Simulation summary

Q: What does r2SCAN give for CoSi2 [Fm-3m] (fluorite-type structure, in biaxial tension in (111), equal strains in the plane, free along its normal)?
A: The in-plane Cauchy stress (σ_1 + σ_2)/2 under 0.8% biaxial strain is 2.87 GPa, the in-plane Cauchy stress (σ_1 + σ_2)/2 under 2% biaxial strain is 7.06 GPa and the in-plane Cauchy stress (σ_1 + σ_2)/2 under 4% biaxial strain is 13.5 GPa.

Q: What does RPBE give for SiO₂ [P3₁21] (α-quartz type, equibiaxial tensile strain in the (112̄0) plane, relaxed along the plane normal)?
A: The in-plane Cauchy stress (σ_1 + σ_2)/2 under 20% biaxial strain is 33.8 GPa and the in-plane Cauchy stress (σ_1 + σ_2)/2 under 22% biaxial strain is 35.5 GPa.